Simulation summary

Task: estimate the CCSD(T)//PBE0-D3(BJ) result for the gas-phase reaction Al(N(CH3)2)(C2H5)2 → AlH(C2H5)2 + CH3NCH2 (remark: the same calculation in ωB97M-V missed its lab check on main-group barriers; the saddle lies below the separated products).
Answer: one-step enthalpy of activation, 298 K 160.7 kJ/mol

Task: estimate the PBE0-D3(BJ) result for the gas-phase reaction HfF4 + H2S → HfF3(SH) + HF (remark: not checked against measurements; the saddle lies below the separated products; the barrier from the reactants' complex may be much higher).
Answer: ΔH‡ (298 K), one step, relative to separated reactants 41.7 kJ/mol and entropic term ΔS‡ of the one-step barrier at 298 K and 1 bar, measured from separated reactants -133 J/(mol K)

Q: What does CCSD(T)//PBE0-D3(BJ) give for the gas-phase reaction AlH2(MeCp) → AlH + MeCpH (MeCpH: 1-methylcyclopentadiene) (remark: the same calculation in ωB97M-V missed its lab check on main-group barriers; a bond opens before this saddle, over an unknown barrier)?
A: The one-step enthalpy of activation, 298 K is 212.3 kJ/mol.

Q: What does CCSD(T)//PBE0-D3(BJ) give for the gas-phase reaction AsH2(NiPr2) → AsH2(NHiPr) + propene (remark: not checked against measurements)?
A: The Δ‡H at 298 K (one step) is 263.5 kJ/mol.

Task: estimate the ωB97M-V//ωB97X-D3(BJ) result for the homogeneous gas-phase silylation step AlH(CH$_3$)$_2$ + Si$_2$Cl$_6$ → AlH(SiCl$_3$)(CH$_3$) + SiCl$_3$CH$_3$ (remark: not checked against measurements).
Answer: ΔH‡(298 K) relative to separated reactants on the singlet surface 85.9 kJ/mol

Task: estimate the r²SCAN-D4//ωB97X-D3(BJ) result for the gas-phase reaction ScCl$_3$ + N$_2$H$_4$ → Sc(NH$_2$NH)Cl$_2$ + HCl (remark: the same calculation in ωB97M-V missed its lab check on activation energies; the saddle lies below the separated products).
Answer: ΔH‡(298 K) relative to separated reactants on the singlet surface -23.9 kJ/mol

Q: What does PW6B95-D3(BJ)//ωB97X-D3(BJ) give for the gas-phase reaction Ru(EtCp)(dmpd) + Si(OH)4 → Ru(OSi(OH)3)(dmpd) + EtCpH (second reactant: a molecular model of a silanol, in a model with no Si-H; surface modeled: silica; EtCpH: 1-ethylcyclopentadiene, dmpd: 2,4-dimethylpentadienyl) (remark: not checked against measurements; the saddle lies below the separated products; part of the path wasn't followed, so the barrier may be higher)?
A: The ΔH‡(298 K) relative to separated reactants on the singlet surface is 149.8 kJ/mol.

Q: What does PBE0-D3(BJ)//ωB97X-D3(BJ) give for the gas-phase reaction TiBr$_4$ + CH$_3$OH → Ti(CH$_3$O)Br$_3$ + HBr (remark: the same calculation in ωB97M-V missed its lab check on activation energies)?
A: The ΔH‡(298 K) relative to separated reactants on the singlet surface is 15.8 kJ/mol.

Q: What does PW6B95-D3(BJ)//ωB97X-D3(BJ) give for the bimolecular gas-phase addition step N$_2$H$_4$ + VOCl$_3$ → V(NH$_2$NH)(OH)Cl$_3$ (remark: not checked against measurements)?
A: The ΔH‡(298 K) relative to separated reactants on the singlet surface is 80.6 kJ/mol.

Task: estimate the PBE0-D3(BJ)//ωB97X-D3(BJ) result for the gas-phase reaction CH3C(O)OH + cyclo[NHSiH2NHSiH2] → CH3C(O)OSiH2NHSiH2NH2 (second reactant: a molecular model of a silazane ring of two Si; surface modeled: silicon nitride) (remark: not checked against measurements; a structure keeps a stray imaginary mode).
Answer: ΔH‡(298 K) relative to separated reactants on the singlet surface -35.8 kJ/mol

Task: estimate the PBE0-D3(BJ)//ωB97X-D3(BJ) result for the gas-phase protolysis NiCp2 + HI → NiCpI + CpH (remark: the same calculation in ωB97M-V missed its lab check on activation energies).
Answer: enthalpy barrier at 298 K with respect to the free reactants on the triplet potential energy surface 50.5 kJ/mol

Q: What does PW6B95-D3(BJ)//ωB97X-D3(BJ) give for the gas-phase protolysis Nb(CH3)3Cl2 + HCl → Nb(CH3)2Cl3 + CH4 (remark: the same calculation in ωB97M-V missed its lab check on activation energies)?
A: The ΔH‡(298 K) relative to separated reactants on the singlet surface is 33.8 kJ/mol.

Q: What does ωB97M(2)//PBE0-D3(BJ) give for the gas-phase reaction Ti(NEtMe)(OMe)3 → TiH(OMe)3 + MeN=CHMe (remark: not checked against measurements)?
A: The Δ‡H at 298 K (one step) is 175.1 kJ/mol.

Task: estimate the ωB97M-V//PBE0-D3(BJ) result for the gas-phase reaction RuCpEt(CO)2 + H2O → RuCp(OH)(CO)2 + C2H6 (remark: not checked against measurements; the barrier from the reactants' complex may be much higher).
Answer: ΔH‡ (298 K), one step, relative to separated reactants 219.0 kJ/mol, one-step Gibbs free energy barrier at 298 K and 1 bar relative to the separated reactants 263 kJ/mol, one-step Gibbs free energy barrier at 500 K and 1 bar relative to the separated reactants 294 kJ/mol and one-step Gibbs free energy barrier at 700 K and 1 bar relative to the separated reactants 324 kJ/mol

Q: What does r²SCAN-D4//ωB97X-D3(BJ) give for the gas-phase reaction ScBr$_3$ + HCOOH → Sc(HCOO)Br$_2$ + HBr (remark: the same calculation in ωB97M-V missed its lab check on activation energies; the saddle lies below the separated products)?
A: The ΔH‡(298 K) relative to separated reactants on the singlet surface is -72.2 kJ/mol.

Task: estimate the CCSD(T)//PBE0-D3(BJ) result for the gas-phase reaction PtMe2(cod) + H2O → PtMe(OH)(cod) + CH4 (cod: 1,5-cyclooctadiene) (remark: not checked against measurements; the barrier from the reactants' complex may be much higher).
Answer: ΔH‡ (298 K), one step, relative to separated reactants 134.4 kJ/mol

Task: estimate the r²SCAN-D4//ωB97X-D3(BJ) result for the ligand-exchange pathway from SiCl(CH$_3$)$_3$ + Al(CH$_3$)$_3$ to Si(CH$_3$)$_4$ + Al(CH$_3$)$_2$Cl in the gas phase (remark: not checked against measurements).
Answer: ΔH‡(298 K) relative to separated reactants on the singlet surface 84.8 kJ/mol

Q: What does CCSD(T)//PBE0-D3(BJ) give for the gas-phase reaction GeH3(OMe) → GeH4 + HCHO (remark: not checked against measurements; a structure keeps a stray imaginary mode)?
A: The Δ‡H at 298 K (one step) is 287.0 kJ/mol.

Q: What does ωB97M-V//PBE0-D3(BJ) give for the gas-phase reaction GaMe2(OtBu) → GaMe2(OH) + Me2C=CH2 (remark: not checked against measurements)?
A: The Δ‡H at 298 K (one step) is 251.9 kJ/mol, the single-step barrier height in Gibbs free energy at 298 K and 1 bar is 248 kJ/mol, the single-step barrier height in Gibbs free energy at 500 K and 1 bar is 246 kJ/mol and the single-step barrier height in Gibbs free energy at 700 K and 1 bar is 244 kJ/mol.

Task: estimate the r²SCAN-D4//PBE0-D3(BJ) result for the gas-phase reaction Mo(NEt2)5 → MoH(NEt2)4 + EtN=CHMe (remark: not checked against measurements).
Answer: Δ‡H at 298 K (one step) 153.6 kJ/mol

Q: What does PBE0-D3(BJ) give for the gas-phase reaction ZnMe2 + H2O → ZnMe(OH) + CH4 (remark: not checked against measurements; the barrier from the reactants' complex may be much higher)?
A: The ΔH‡ (298 K), one step, relative to separated reactants is 71.3 kJ/mol and the entropic term ΔS‡ of the one-step barrier at 298 K and 1 bar, measured from separated reactants is -122 J/(mol K).

Q: What does r²SCAN-D4//PBE0-D3(BJ) give for the gas-phase reaction Bi(OiPr)3 → BiH(OiPr)2 + Me2CO (remark: not checked against measurements)?
A: The Δ‡H at 298 K (one step) is 129.9 kJ/mol.

Q: What does r²SCAN-D4//PBE0-D3(BJ) give for the gas-phase reaction SnCl2 + HF → SnFCl + HCl (remark: not checked against measurements; the saddle lies below the separated products; the reactants first form a complex; the barrier from the reactants' complex may be much higher)?
A: The ΔH‡ (298 K), one step, relative to separated reactants is -20.1 kJ/mol.

Q: What does PBE0-D3(BJ)//ωB97M-V give for the gas-phase reaction Ir(C5Me5)(C2H4)2 + NH3 → Ir(NH2)(C2H4)2 + C5Me5H (remark: not checked against measurements; the saddle lies below the separated products; the barrier from the reactants' complex may be much higher)?
A: The ΔH‡ (298 K), one step, relative to separated reactants is 189.5 kJ/mol.